Computed values

a single water molecule incorporated molecularly or as two hydroxyl groups in amorphous indium gallium zinc oxide (In:Ga:Zn = 1:1:2) was studied in DD-PBE0 (remark: a learned potential made the glass; not checked against measurements, and a related check on crystals missed), where its standard deviation over sites neighbouring voids of the molecule → 2 OH dissociation energy equals 0.30 eV.